Calculated properties

CHCCH* on Ir(100); rev-vdW-DF2; shortest bond from adsorbate C to surface Ir 2.09 Å; C-H bond length within the adsorbate 1.09 Å; longest C-C bond length within the adsorbate 1.41 Å